Simulation summary

1. monoclinic NH$_4$HCO$_2$ in Pc, No. 7: r2SCAN+rVV10 electron mass (at 18° from the normal to the bc plane) 1.4 m_e, electron mass (at 18° from c) 1.9 m_e, electron mass (along b) 3.7 m_e
2. KCuPaSe3 in Cmcm: r2SCAN+rVV10 electron mass (along a) 2.9 m_e, electron mass (along b) 9.5 m_e, electron mass (along c) 10 m_e
3. Ca2PbNpO6 in R3: r²SCAN electron mass (along c) 30 m_e
4. Cs2YPu3O12 in C2/m: r²SCAN electron mass (at 21° from the normal to the ab plane) 2.4 m_e, electron mass (along b) 8.5 m_e, electron mass (along [10−1]) 30 m_e
5. monoclinic CuZnGaSe$_3$ in Cm, No. 8: r²SCAN electron mass (along b) 0.091 m_e, electron mass (at 2° from c) 0.11 m_e, electron mass (at 2° from the normal to the bc plane) 0.12 m_e
6. monoclinic RbHgMnCl$_5$ in C2/c, No. 15: r2SCAN+U+rVV10 electron mass (at 11° from c) 0.54 m_e, electron mass (along b) 0.88 m_e, electron mass (at 11° from the normal to the bc plane) 0.99 m_e
7. orthorhombic C$_2$H$_7$NaO$_4$S$_2$ in Pna2$_1$, No. 33: r2SCAN+rVV10 electron mass (along c) 0.63 m_e, electron mass (along b) 0.64 m_e
8. monoclinic ScSbSe$_3$ in P2$_1$/m, No. 11: r2SCAN+rVV10 electron mass (along b) 0.38 m_e, electron mass (along a) 0.94 m_e
9. monoclinic CsUV$_3$O$_{11}$ in P2$_1$/c, No. 14: r2SCAN+rVV10 electron mass (along b) 1.2 m_e, electron mass (along c) 1.5 m_e
10. rhombohedral scandium sesquitelluride in R$\bar{3}$, No. 148: r2SCAN+rVV10 electron mass (in the ab plane) 0.74 m_e, electron mass (along c) 4.6 m_e
11. monoclinic vanadium(IV) fluoride in C2/m, No. 12: r2SCAN+U+rVV10 electron mass (at 11° from the normal to the ab plane) 16 m_e, electron mass (along b) 23 m_e
12. monoclinic dichlorobis(hydrazine)manganese(II) in C2/m, No. 12: r2SCAN+rVV10 electron mass (at 29° from the normal to the ab plane) 3.8 m_e, electron mass (along b) 4.2 m_e, electron mass (at 7° from [10−1]) 7.6 m_e
13. orthorhombic SiPBr in Pmn2$_1$, No. 31: r2SCAN+rVV10 electron mass (along a) 0.13 m_e, electron mass (along c) 1.3 m_e, electron mass (along b) 11 m_e
14. C12H14CdCl2N2 in P21/c: r2SCAN+rVV10 electron mass (at 9° from c) 2.2 m_e, electron mass (at 9° from the normal to the bc plane) 4.1 m_e, electron mass (along b) 9.8 m_e
15. triclinic C$_{10}$H$_{17}$N$_7$O$_2$ in P$\bar{1}$, No. 2: r2SCAN+rVV10 electron mass (at 13° from [1−11]) 15 m_e
16. orthorhombic NaCaInBr$_4$ in Imma, No. 74: r2SCAN+rVV10 electron mass (along c) 0.92 m_e, electron mass (along a) 1.4 m_e, electron mass (along b) 2.5 m_e
17. orthorhombic NaOH·H$_2$O in Pbca, No. 61: r2SCAN+rVV10 electron mass (along a) 0.49 m_e, electron mass (along c) 0.49 m_e, electron mass (along b) 0.53 m_e
18. Sr2DySbO6 in P21/c: r²SCAN electron mass (along b) 0.42 m_e, electron mass (across that direction) 0.44 m_e
19. SnWO4 in P21/c: r²SCAN electron mass (at 2° from the normal to the ab plane) 2.1 m_e, electron mass (along b) 3.4 m_e, electron mass (at 2° from a) 5.5 m_e
20. tetragonal ReAlGe in I4mm, No. 107: r²SCAN electron mass (in the ab plane) 0.49 m_e, electron mass (along c) 0.27 m_e
21. SrAg2SiSe2S2 in C2: r²SCAN electron mass (along b) 0.18 m_e, electron mass (at 8° from c) 0.27 m_e, electron mass (at 8° from the normal to the bc plane) 0.43 m_e
22. orthorhombic SrLaCuAlO$_5$ in Pbcm, No. 57: r²SCAN electron mass (along c) 0.77 m_e, electron mass (along b) 0.79 m_e
23. monoclinic Sr$_6$Bi$_3$Sb in P2$_1$/c, No. 14: r2SCAN+rVV10 electron mass (at 13° from the normal to the ab plane) 0.13 m_e, electron mass (along b) 0.15 m_e, electron mass (at 13° from a) 0.16 m_e
24. monoclinic CsNaPbS$_2$ in C2/m, No. 12: r2SCAN+rVV10 electron mass (along b) 0.46 m_e, electron mass (at 8° from c) 1.3 m_e, electron mass (at 8° from the normal to the bc plane) 3.3 m_e